First-principles data

Sr3GdSb3 (Cc); r2SCAN+rVV10; energy of formation: -1.30 eV/atom
VMnFeCo (F-43m); r²SCAN; energy of formation: -0.20 eV/atom
Ca3PtAl3Si2 (P-62m); r²SCAN; energy of formation: -0.72 eV/atom
CoPd3Pt4 (I4/mmm); r²SCAN; energy of formation: -0.08 eV/atom
Cu2NiInS4 (I-42m); r²SCAN; energy of formation: -0.50 eV/atom
CsK2Ca2Cl7 (I4/mmm); r2SCAN+rVV10; energy of formation: -2.57 eV/atom
Pd4Cu3As (I4/mmm); r²SCAN; energy of formation: -0.19 eV/atom
LiMn2O2(SO4)2 (P1); r2SCAN+U; energy of formation: -1.73 eV/atom
Sr2CdAsP (Cmc21); r2SCAN+rVV10; energy of formation: -1.13 eV/atom
CrPt6Ga (P4/mmm); r²SCAN; energy of formation: -0.39 eV/atom
Sr2GaGe (P21/m); r²SCAN; energy of formation: -0.64 eV/atom
ScAgAl (P63/mmc); r²SCAN; energy of formation: -0.38 eV/atom